MACE-MPA-0 (machine-learned potential) run on ZrSnTe4, two-dimensional structure, -2% in-plane biaxial strain finished: energy relative to the unstrained cell = 5.643 meV/atom, mean in-plane stress, positive in tension = -0.923 N/m